Simulation summary

1. VNbCN [P3m1, no. 156]: PET-MAD-S 1.6 (machine-learned potential) average volume per atom 9.9 Å3/atom